{"compound": "Li6SbAs", "space_group": "I41/amd", "method": "HSE06", "magnetic moment [μB/atom]": 0.0}
{"compound": "Ba2LaC10O3", "space_group": "P2_1/c, No. 14", "method": "r²SCAN", "magnetic moment [μB/atom]": 0.0}
{"compound": "sudovikovite (PtSe2)", "method": "r2SCAN+rVV10", "magnetic moment [μB/atom]": 0.0}
{"compound": "Li2Zr3N4", "space_group": "P3m1, No. 156", "method": "PBEsol", "magnetic moment [μB/atom]": 0.0}
{"compound": "ZrTe2", "space_group": "P-3c1, No. 165", "method": "r2SCAN+D4", "magnetic moment [μB/atom]": 0.0}
{"compound": "CaMo2O7", "space_group": "P2_1, No. 4", "method": "HSE06", "magnetic moment [μB/atom]": 0.0}
{"compound": "BeThO3", "space_group": "Pm-3m, No. 221", "method": "r²SCAN", "magnetic moment [μB/atom]": 0.0}
{"compound": "BaMg4Te4S", "space_group": "P2_13, No. 198", "method": "r2SCAN+rVV10", "magnetic moment [μB/atom]": 0.0}
{"compound": "BaInO3", "space_group": "Pm-3m, No. 221", "method": "r²SCAN", "magnetic moment [μB/atom]": 0.2}
{"compound": "luzonite-type InGa3P4", "method": "HSE06", "magnetic moment [μB/atom]": 0.0}
{"compound": "Ca3Ru4Ge4", "space_group": "I-43m, No. 217", "method": "r²SCAN", "magnetic moment [μB/atom]": 0.0}
{"compound": "Sc3Te4", "space_group": "Cmmm, No. 65", "method": "r2SCAN+rVV10", "magnetic moment [μB/atom]": 0.0}